{"compound": "CH3CH(CH3)OH adsorbed on Mo(110) precovered with 2.9 (CH3)3CN per nm²", "system": "1.75 nm² cell", "method": "r2SCAN+rVV10//rev-vdW-DF2", "remark": "the same calculation in rev-vdW-DF2 missed its lab check on clean surfaces; the clean surface's cell may differ in width", "change in adsorption energy from the clean surface (positive if weaker) [eV]": 0.61}